Simulation summary

## HgAs2 (P6_3/mmc)
HSE06+D3 results
formation energy per atom: 0.08 eV per atom

## GaHg3OF7 (P3m1)
an optimally tuned hybrid (PBE-based) results
tuned fraction of short-range exact exchange: 16.8 %
mean-square spread of the Wannier orbital chosen for optimal tuning: 1.26 Å²

## Bi2Li4O5 (Cmcm)
DFT-r2SCAN results
mass density: 6.22 g/cm^3
formation energy ΔE_cp relative to the most competing phases: 48 meV per atom
cohesive energy: 3.95 eV per atom

## InSbCl6 (R3)
r2SCAN+rVV10 results
cell volume per atom: 27.8 A^3/atom

## SnNb2O6 (R3)
DFT-r2SCAN results
mass density: 5.31 g/cm^3
formation energy ΔE_cp relative to the most competing phases: 29 meV per atom
cohesive energy: 6.24 eV per atom

## magnesium chlorite (Mg(ClO2)2) (P-1)
r2SCAN+rVV10 results
low-frequency dielectric constant: 5.3

## RbBrClF (P4mm)
DFT-r2SCAN results
net spin moment: 0.00 μ_B/atom

## InGaUO6 (P312)
DFT-r2SCAN results
cell volume per atom: 12.1 A^3/atom

## K3AsSe3 (P2_13)
r2SCAN+rVV10 results
remark: without LO-TO splitting
highest Γ-point phonon frequency: 250 1/cm

## ScCuBaTe3 (Cmcm)
DFT-HSE06 results
calculated lowest direct bandgap: 1.28 eV
mass density: 5.90 g/cm^3
formation energy ΔE_cp relative to the most competing phases: -26 meV per atom

## NbC (P63/mmc)
anisotropic Eliashberg theory in PBEsol results
superconducting transition temperature from anisotropic Eliashberg theory: 1.5 K
experiment: NbC (NaCl type, Fm-3m): superconducting temperature 10.1 K

## ximengite (bismuth(III) phosphate)
DFT-r2SCAN results
electronic contribution to the dielectric constant from r2SCAN: 3.41

## Cu2NaGe2 (I4/mmm)
DFT-r2SCAN results
formation energy per atom: -0.04 eV per atom

## OsBaNaH7 (C222_1)
DFT-r2SCAN results
formation energy per atom: -0.45 eV per atom

## Pb2BO3I (P321)
DFT-r2SCAN results
electronic contribution to the dielectric constant from r2SCAN: 4.41

## ScAgAu3 (Cm)
DFT-PBEsol results
mass density: 14.37 g/cm^3
total density of states (TDOS) at E_F: 0.29 per eV per atom

## CaSnS2 (R-3m)
DFT-r2SCAN results
formation energy per atom: -1.38 eV per atom

## SbAsF6 (Pm)
DFT-r2SCAN results
formation energy per atom: -2.37 eV per atom

## VBiBa2O6 (Cmc2_1)
DFT-PBEsol results
calculated VBM–CBM gap: 2.95 eV

## Hf3MgS6 (C2/m)
DFT-PBEsol results
cell volume per atom: 20.0 A^3/atom

## OsV2Si (Ama2)
DFT-r2SCAN results
net spin moment: 0.00 μ_B/atom

## AgGaTe2 (I-42d)
r2SCAN+rVV10, averaged at 300 K results
average effective mass of holes: 0.39 mₑ

## Cu4BaAs2 (R-3m)
r2SCAN+rVV10, for the best-conducting or the mean polarisation results
remark: above a zero of ε1 at 0.81 eV that is too damped to count
lowest plasmon energy ħω_p (highest-conductivity or averaged polarization): 12.86 eV

## NbS2Cl2 (Cm)
r2SCAN+rVV10 results
net spin moment: 0.00 μ_B/atom